Simulation summary

Calculations on AlVO₂F₄ (space group No. 7) with r2SCAN, of the electrons alone, at long wavelengths yield an optical anisotropy Δn of 0.324 and a refractive index of 1.821.
With r2SCAN, of the electrons alone, we obtain for RbTlSb2Te4 (space group R-3m) an optical anisotropy Δn of 1.555 and a refractive index of 4.161.
Calculations on CsNaPdP2 (space group C2/m) with r2SCAN, of the electrons alone, at long wavelengths yield an optical anisotropy Δn of 0.842 and a refractive index of 2.357.
Calculations on OsSbP (space group Pmn21) with r2SCAN, of the electrons alone, at long wavelengths yield an optical anisotropy Δn of 0.402 and a refractive index of 4.270.
Calculations on LiSCN (lithium rhodanide) (space group No. 62) with r2SCAN, of the electrons alone, at long wavelengths yield an optical anisotropy Δn of 0.335 and a refractive index of 1.820.
Calculations on the rubidium bismuth bromide RbBi₂Br₇ (space group No. 2) with r2SCAN, of the electrons alone yield an optical anisotropy Δn of 0.074 and a refractive index of 2.078.
With r2SCAN, of the electrons alone, at long wavelengths, we obtain for half-Heusler ZrPtSn an optical anisotropy Δn of 0.000 and a refractive index of 3.935.
Calculations on the sodium lithium aluminum fluoride Na₂LiAlF₆ (space group No. 225) with r2SCAN, of the electrons alone, at long wavelengths yield an optical anisotropy Δn of 0.000 and a refractive index of 1.378.
With r2SCAN, of the electrons alone, we obtain for NbOCl2 (space group C2) an optical anisotropy Δn of 0.593 and a refractive index of 2.172.
In experiments on Ga2S3 (Cc), the size of the birefringence is 0.0239 (β, monoclinic, single crystal). Calculations on monoclinic gallium sesquisulfide with r2SCAN, of the electrons alone, at long wavelengths yield an optical anisotropy Δn of 0.052 and a refractive index of 2.360.
With r2SCAN, of the electrons alone, at long wavelengths, we obtain for Na₃Al(PO₄)₂ (space group No. 116) an optical anisotropy Δn of 0.001 and a refractive index of 1.471.
Calculations on SnICl (space group No. 11) with r2SCAN, of the electrons alone, at long wavelengths yield an optical anisotropy Δn of 0.393 and a refractive index of 2.428.
Calculations on Te2O3F2 (space group P-1) with r2SCAN, of the electrons alone, at long wavelengths yield an optical anisotropy Δn of 0.165 and a refractive index of 1.981.
Calculations on the lithium molybdenum sulfide LiMoS₂ (space group No. 2) with r2SCAN, of the electrons alone, at long wavelengths yield an optical anisotropy Δn of 1.309 and a refractive index of 3.417.
Calculations on Li2MoO4 (space group Pmn21) with r2SCAN, of the electrons alone, at long wavelengths yield an optical anisotropy Δn of 0.038 and a refractive index of 1.683.
Calculations on Tl2I3Br (space group P4/mmm) with r2SCAN, of the electrons alone, at long wavelengths yield an optical anisotropy Δn of 0.983 and a refractive index of 2.500.
With r2SCAN, of the electrons alone, at long wavelengths, we obtain for NaSH (sodium bisulfide) (space group No. 186) an optical anisotropy Δn of 0.004 and a refractive index of 1.592.
When Li2SO4 (P21/c) is measured, the size of the birefringence is 0.01 (at 589 nm). When Li2SO4 (monoclinic) is measured, the refractive index is 1.465 (at 589 nm, single value). With r2SCAN, of the electrons alone, at long wavelengths, we obtain for Li₂SO₄ (lithium sulphate) (space group No. 176) an optical anisotropy Δn of 0.004 and a refractive index of 1.462.
Calculations on Cd2Cl3 (space group C2/m) with r2SCAN, of the electrons alone yield an optical anisotropy Δn of 0.171 and a refractive index of 1.914.
Calculations on Be₃B₂C₄N₄ (space group No. 5) with r2SCAN, of the electrons alone, at long wavelengths yield an optical anisotropy Δn of 0.634 and a refractive index of 2.232.
Calculations on β-cadmium(II) oxalate with r2SCAN, of the electrons alone yield an optical anisotropy Δn of 0.250 and a refractive index of 1.732.
With r2SCAN, of the electrons alone, at long wavelengths, we obtain for Na₂SiAs₂ (space group No. 72) an optical anisotropy Δn of 0.565 and a refractive index of 2.649.
Calculations on CsBi₂ClF₆ (space group No. 12) with r2SCAN, of the electrons alone, at long wavelengths yield an optical anisotropy Δn of 0.113 and a refractive index of 1.775.
With r2SCAN, of the electrons alone, we obtain for KSn₃SbTe₅ (space group No. 160) an optical anisotropy Δn of 2.278 and a refractive index of 5.054.
Calculations on ReSi2CN3 (space group R3m) with r2SCAN, of the electrons alone, at long wavelengths yield an optical anisotropy Δn of 0.822 and a refractive index of 2.700.
With r2SCAN, of the electrons alone, at long wavelengths, we obtain for CuAu-ordered GaAlAs₂ an optical anisotropy Δn of 0.003 and a refractive index of 3.109.
Calculations on BiCdO₂I (space group No. 63) with r2SCAN, of the electrons alone, at long wavelengths yield an optical anisotropy Δn of 0.154 and a refractive index of 2.434.
Calculations on ThHgAsP (space group No. 156) with HSE06, of the electrons alone, at long wavelengths yield an optical anisotropy Δn of 0.223 and a refractive index of 3.750.
With HSE06, of the electrons alone, at long wavelengths, we obtain for Y₂O₂(CO₃) (yttrium dioxycarbonate) (space group No. 63) an optical anisotropy Δn of 0.107 and a refractive index of 1.818.
With HSE06, of the electrons alone, at long wavelengths, we obtain for Rb₂Ti₆O₁₃ (rubidium hexatitanate) (space group No. 12) an optical anisotropy Δn of 0.188 and a refractive index of 2.094.
Calculations on SnP₂O₇ (stannic pyrophosphate) (space group No. 148) with r2SCAN, of the electrons alone, at long wavelengths yield an optical anisotropy Δn of 0.003 and a refractive index of 1.607.
With r2SCAN, of the electrons alone, at long wavelengths, we obtain for the cesium telluride Cs₂Te₃ (space group No. 36) an optical anisotropy Δn of 1.214 and a refractive index of 2.736.